Simulation summary

We ran HSE06 hybrid DFT on CuGd2O12Se4 [P21/c, monoclinic] and found that its theoretical band gap is 3.86 eV. When VAlAsO [P4/nmm] is calculated with r2SCAN meta-GGA, the DOS(EF) is 0.38 per eV per atom. When AlPt4Y2Zn3 [P-4m2, tetragonal] is calculated with r2SCAN meta-GGA, the yttrium 4d density of states at the Fermi energy per eV per yttrium atom is 0.76, the platinum 5d density of states at the Fermi energy per eV per platinum atom is 0.21, the zinc 3d density of states at the Fermi energy per eV per zinc atom is 0.015 and the aluminum 3p density of states at the Fermi energy per eV per aluminum atom is 0.55. We ran r2SCAN meta-GGA on Sc3PdPt2 [P-3m1] and found that its Sc 3d orbital occupancy per atom is 1.8, its mean energy of the filled scandium 3d states measured from the Fermi level is -2.89 eV, its Pd 4d orbital occupancy per atom is 9.3, its mean energy of the filled palladium 4d states measured from the Fermi level is -3.60 eV, its Pt 5d orbital occupancy per atom is 9.0 and its mean energy of the filled platinum 5d states measured from the Fermi level is -3.90 eV. We ran r²SCAN+U+rVV10 on CsTl2MnBr5 [I4/mcm] and found that its Vzz(Mn) is -1.79 ×10²¹ V/m², its manganese electric field gradient (EFG) asymmetry parameter is 0.00, its absolute value of eQV_zz/h at the manganese nucleus is 14.3 MHz and its highest Mn NQR frequency is 4.29 MHz. When Sc5Ni2Ga5 [C2/m] is calculated with r2SCAN meta-GGA, the Bader partial charge averaged over Sc sites is 1.46 e, the Bader partial charge averaged over Ni sites is -1.02 e and the Bader partial charge averaged over Ga sites is -1.05 e. When Br9CaPb2Rb3 [P-3m1, trigonal] is calculated with r²SCAN+rVV10, the electron effective mass mn* (density of states) is 0.51 m_e, the CB effective density of states at room temperature is 9.2e+18 cm⁻³, the ΔE to next CB is 0.12 eV, the hole effective mass mh* is 0.67 m_e, the density-of-states mass md* for holes is 0.63 m_e and the effective density of states for holes at room temperature is 1.3e+19 cm⁻³. When MnPTi [P-62m, hexagonal] is calculated with r2SCAN meta-GGA, the ρλ along the worst axis is 30.5 ×10⁻¹⁶ Ω m² and the current spin polarization is -34 %. When TlC3H2Se [P-1, triclinic] is calculated with r2SCAN meta-GGA, the Tl 6s orbital occupancy per atom is 1.9, the band center ε_6s − E_VBM of occupied Tl states is -4.81 eV, the Tl 6p orbital occupancy per atom is 0.9, the C 2p orbital occupancy per atom is 3.1, the H 1s orbital occupancy per atom is 0.7 and the band center ε_1s − E_VBM of occupied H states is -6.95 eV. We ran r2SCAN meta-GGA on FeMnPd4 [Cmmm, orthorhombic] and found that its manganese 3d density of states at the Fermi energy per eV per manganese atom is 0.18, its iron 3d density of states at the Fermi energy per eV per iron atom is 0.87 and its palladium 4d density of states at the Fermi energy per eV per palladium atom is 0.24. When Ga2LaY [Amm2, orthorhombic] is calculated with r2SCAN meta-GGA, the smallest gallium–gallium separation d_min is 2.62 Å, the minimum yttrium–gallium bond distance d_min is 3.12 Å and the minimum lanthanum–gallium bond distance d_min is 3.17 Å. When Fe2O11Te4 [P21/c, monoclinic] is calculated with HSE06 hybrid DFT, the theoretical direct band gap is 3.40 eV and the theoretical band gap including spin-orbit coupling is 3.38 eV.